At the PBEsol level, a 2D sheet of BiSb₅Se₉ (remark: doubtful: the cell and its end members may not have kept one structure) shows a mixing enthalpy ΔH_mix with respect to Bi₂Se₃ and Sb₂Se₃ in the same 2D structure of -0.235 meV per atom.
According to PBEsol, 3R-calcium disilicide [R3̄m] has a near-Fermi-level density of states (DOS, window half-width ≈ 0.4 eV) of 0.295 states/eV per atom.